Calculated properties

r2SCAN ΔSCF run on CdTe, vacancy–Cl defect pair (V_Cd–Cl_Te), charge -1, atom: Cd with 1 Cl at 2.74 Å and 3 Te at 2.82 Å, 2.7 Å from the defect (remark: such values missed their lab check, which had only other elements) finished: core-level Cd 3d binding-energy shift (relative to the perfect crystal) = 0.07 eV, initial-state part of the Cd 3d shift (relative to the perfect crystal) = -0.06 eV, final-state (screening) part of the Cd 3d shift (relative to the perfect crystal) = 0.13 eV